First-principles data

At the DFT (LDA) level, the (10-10) surface of Ca2PbBr6 in P-31m (12.6 Å film) shows an ionization energy of 6.70 eV.

According to DFT-HSE06, the Ba3Se2Po (10-10) surface in P-3m1 (4.1-Å-thick slab) has an ionization energy of 3.99 eV.

At the sX-LDA level, the Al3As2Sb (010) surface in Pmn2_1 (12.4-Å-thick slab) shows an ionization energy of 5.53 eV.

At the OFR2 level, the IrCuS2 (11-20) surface in R-3m (14.3-Å-thick slab) shows an ionization energy of 5.13 eV.

At the DFT-r2SCAN level, the (11-20) surface of La2ZnVO6 in R-3 (5.6 Å film) shows an ionization energy of 3.82 eV.

At the DFT-r2SCAN level, the CdBeSSe (11-20) surface in P3m1 (5.7-Å-thick slab) shows an ionization energy of 6.00 eV.

According to DFT-r2SCAN, the (001) surface of CsVSe2 in C2/c (5.3 Å film) has an ionization energy of 4.51 eV.

According to DFT-r2SCAN, a (001) film of Ni4ZnO5 (about 7 Å thick ({110} on the underlying cubic axes), with Mn for the outermost Ni) has an ionization energy of 3.88 eV.

At the LAK level, the half-Heusler NiScSb (110) surface (12.8-Å-thick slab) shows an ionization energy of 3.90 eV.

According to WC, the (11-20) surface of MgYCuP2 in P3m1 (8.0 Å film) has an ionization energy of 3.74 eV.

According to vdW-DF, the VNbO5 (010) surface in P2_1/m (7.4-Å-thick slab) has an ionization energy of 6.83 eV.

At the DFT-HSE06 level, the InGaAs2 (110) surface in Pmc2_1 (10.7-Å-thick slab) shows an ionization energy of 5.29 eV.

According to MGGAC, the (11-20) surface of ULa2O6 in P-3m1 (3.9 Å film) has an ionization energy of 5.60 eV.

At the DFT-HSE06 level, the barium orthogermanate (001) surface in I4/mmm (19.4-Å-thick slab) shows an ionization energy of 3.83 eV.

According to DFT-PBEsol, the (11-20) surface of CsInBiH in P3m1 (7.1 Å film) has an ionization energy of 3.62 eV.

At the DFT-r2SCAN level, the (10-11) surface of ilmenite-type ZnTiO3 in R-3 (16.7 Å film) shows an ionization energy of 6.95 eV.

According to vdW-DF2, the YO2 (010) surface in C2/m (9.3-Å-thick slab) has an ionization energy of 4.40 eV.

At the BEEF-vdW level, a freestanding sheet of Bi4Sb2SeTe8 in Cm (2 monolayers) (remark: doubtful) shows an ionization energy of 5.38 eV.

According to DFT-PBEsol, the MnInF3 (100) surface in Ama2 (8.1-Å-thick slab) (remark: not the ground state) has an ionization energy of 5.00 eV.

At the r2SCAN+D3(BJ) level, a freestanding sheet of CuAsF5 in C2/c (2 monolayers) (remark: not the ground state) shows an ionization energy of 8.34 eV.

At the DFT-PBEsol level, the Al2In3P4As (100) surface in C2 (4.5-Å-thick slab) shows an ionization energy of 5.36 eV.

According to r2SCAN+D3(BJ), a freestanding sheet of YHBrI in P6_3mc (3 monolayers) (remark: doubtful) has an ionization energy of 5.95 eV.

At the DFT (LDA) level, a freestanding sheet of 4H-lead iodide in P6_3mc (1L nanosheet) shows an ionization energy of 6.59 eV.

According to DFT (LDA), the Ba5P4 (001) surface in Cmce (16.7-Å-thick slab) has an ionization energy of 2.38 eV.

According to BEEF-vdW, the Sn2BaTe3 (110) surface in Pmc2_1 (4.1-Å-thick slab) has an ionization energy of 4.84 eV.

According to DFT-HSE06, the (110) surface of MgZrNi2Bi2 in I-42d (4.4 Å film) has an ionization energy of 4.11 eV.

According to DFT-r2SCAN, the AlIn4P2Sb3 (010) surface in Imm2 (8.8-Å-thick slab) has an ionization energy of 4.70 eV.

At the HISS+SOC level, the iridium trifluoride (11-20) surface in R-3c (7.4-Å-thick slab) shows an ionization energy of 8.54 eV.

At the rVV10 level, a freestanding sheet of HBiSe2O6 in Cc (1L nanosheet) (remark: doubtful) shows an ionization energy of 6.16 eV.

At the HISS level, a freestanding sheet of Ga2TeS in C2/m (1L nanosheet) shows an ionization energy of 6.30 eV.

According to DFT-HSE06, the ZnBeS2 (010) surface in Cm (5.4-Å-thick slab) has an ionization energy of 6.95 eV.

According to LAK, the CaHOAt (010) surface in C2/m (10.4-Å-thick slab) has an ionization energy of 5.66 eV.